First-principles data

We ran r2SCAN on rhombohedral ordered Hf0.5Zr0.5Se2 in #166 and found that its N(E) within ~0.2 eV of EF is 0.267 states/eV per atom.
We ran PBE+D3(BJ) on a Sb dopant on a Te site (site 3 of 3) in monoclinic Mo4S3Se2Te3 in #8 (site fraction 1/6) and found that its substitution energy E_sub is 1.0 eV.
We ran PBEsol+U on a Co dopant on a Cu site in rhombohedral Na3CuO2 in #167 (site fraction 1/4) and found that its total spin magnetic moment of the cell is 2 μ_B and its max. atomic spin moment ms is 1.853 μ_B.
We ran PBE+D3(BJ) on an isolated sheet of orthorhombic As in #64 (4L) and found that its energy of cleavage is 0.7 J/m2.
We ran PBEsol on a (100)-oriented surface of orthorhombic Al3As2Sb in #44 (6.2 Å slab) (remark: doubtful: the gap is so narrow that the bands may be crossed or inverted) and found that its calculated bandgap is 0.1 eV.
When cubic Cs2PtI6 in #225 is calculated with r2SCAN, the formation enthalpy is -1.1 eV atom⁻¹.
When rhombohedral ZrVWC2 in #160 is calculated with SevenNet-l3i5 (machine-learned potential), the cell volume per atom is 12 Å³/atom.
We ran PBE+D3(BJ) on an isolated sheet of 3R-TaS2 (1-layer-thick film) and found that its energy of cleavage is 0.5 J/m2.
We ran r2SCAN on the (10-10) surface of TaNb2N3 in R32 (5.9 Å film) and found that its E_vac − EF is 4.2 eV.
We ran HSE06@PBE on monoclinic Mg2GeSiN4 in #7 and found that its calculated bandgap is 4.6 eV.
When a (100)-oriented surface of monoclinic Pb6S3SeTe2 in #12 (13.2 Å slab) is calculated with HSE06, the calculated minimum direct band gap is 1.457 eV.
When tetragonal Cu2InAlSe4 in #82 is calculated with PBE, the unit cell dimension a is 5.761 Å and the c lattice constant is 11.49 Å.
When hexagonal WNbO4 in #187 is calculated with PBE+D3(BJ), the unit cell dimension a is 2.891 Å and the c lattice constant is 9.863 Å.
We ran PET-OMat-S (machine-learned potential) on orthorhombic ordered Zr0.5Ti0.5Si2 in #59 and found that its cell volume per atom is 16 Å³/atom.
We ran PBE on a Fe dopant on an Al site in Ta3AlC2 MAX phase (x_Fe = 16.7%) and found that its unit cell dimension a is 3.106 Å, its c lattice constant is 19.17 Å, its ⟨d⟩ from the doped site to its 12 NNs is 2.975 Å and its relative change in volume per atom is -0.079 %.
We ran r2SCAN on a (010)-oriented surface of monoclinic ordered MgS0.6Se0.4 in #8 (6.1 Å slab) (remark: doubtful: it includes the strain energy of another functional's geometry) and found that its surface energy σ is 0.6 J/m2.
We ran LDA on an isolated sheet of monoclinic HfSnS2Se2 in #10 (1-layer-thick film) (remark: doubtful: it includes the strain energy of another functional's geometry) and found that its formation enthalpy is -0.9 eV atom⁻¹.
When trigonal HfZrS2Te2 in #156 is calculated with r2SCAN+D3(BJ), the N(E) within ~0.4 eV of EF is 0.126 states/eV per atom.
We ran PBEsol on a neutral O vacancy in NiO in Fm-3m (32-atom cell) (remark: doubtful) and found that its N(E) within ~0.4 eV of EF is 1.050 states/eV per atom.
We ran PBE+D3(BJ) on a (001)-oriented surface of rock-salt CaO (14.3 Å slab) and found that its surface energy σ is 1.1 J/m2. When CaO (Fm-3m) is measured, the mean surface energy is 1.37 J/m² (powder, 296 K, surface enthalpy from heat of solution, heat of dissolution).
We ran r2SCAN on neutral antisite La on the Al sublattice in rhombohedral perovskite LaAlO3 (pure-element reservoirs, 40-atom supercell) (remark: doubtful: it includes the strain energy of another functional's geometry) and found that its formation enthalpy is 6.3 eV.
When a neutral Mo vacancy (site 3 of 3) in orthorhombic ordered W0.25Mo0.75Te2 in #25 (pure-element reservoirs, 24-atom supercell) is calculated with rev-vdW-DF2, the formation enthalpy is 3.0 eV.
We ran vdW-DF2 on an isolated sheet of CdI2-type HfS2 (1-layer-thick film) and found that its IP is 6.8 eV.
We ran AM05 on a (10-10)-oriented film of Fe2Ni (roughly 10 Å in thickness, a {211} face of the cubic parent, outermost iron substituted with manganese) and found that its N(E) within ~0.2 eV of EF is 1.196 states/eV per atom, its spin polarization ratio near the Fermi energy is -56.96 % and its max. atomic spin moment ms is 3.816 μ_B.
We ran PBE on neutral antisite Mo on the Se sublattice in a sheet of MoSe2 (in-plane strain εxx = εyy = -1%, 36 atoms per cell) and found that its total spin magnetic moment of the cell is 2 μ_B and its max. atomic spin moment ms is 1.389 μ_B.
We ran r2SCAN on orthorhombic ordered W0.5Mo0.5 in #38 and found that its cell volume per atom is 16 Å³/atom.
We ran PBEsol on monoclinic In3AlGa2Zn3O12 in #8 and found that its average distance d_avg from Ga to the 5 nearest atoms is 1.941 Å and its average distance d_avg from Al to the 5 nearest atoms is 1.871 Å.
When the neutral F interstitial in monoclinic Si2GeO6 in #5 (pure-element reservoirs, 36-atom supercell) is calculated with SevenNet-l3i5 (machine-learned potential), the formation enthalpy is 0.0 eV.
When CuPt-ordered Ga0.5Al0.5As in #160 is calculated with PBE+D3(BJ) (remark: doubtful: it includes the strain energy of another functional's geometry), the formation enthalpy is -0.3 eV atom⁻¹.
When a (110)-oriented surface of L10 NiZn (9.6 Å slab) is calculated with PBE, the surface energy σ is 1.6 J/m2.
When an In dopant on a Pb site (5-fold site) in lanarkite (Pb2SO5) (x_In = 12.5%) is calculated with LDA, the total spin magnetic moment of the cell is 1 μ_B and the max. atomic spin moment ms is 0.715 μ_B.
We ran PBE+D3(BJ) on a neutral Bi vacancy (site 3 of 3) in tsumoite (BiTe) (simulation box of 36 atoms) and found that its max. atomic spin moment ms is 0.093 μ_B.